Calculated properties

AlN, layered hexagonal, buckling suppressed by constraint, cation-site dopants Mg (37.5%) and Mo (12.5%), fully relaxed, single Al24Mg18Mo6N48 SQS
functional: r2SCAN+rVV10
remark: not checked against measurements; an electronic state is unsure; a structure has almost no gap, so the k-mesh may be too coarse; a structure wasn't relaxed in its final electronic state; sensitive to the k-mesh or electronic state
total energy relative to the wurtzite structure: 13.1 meV per formula unit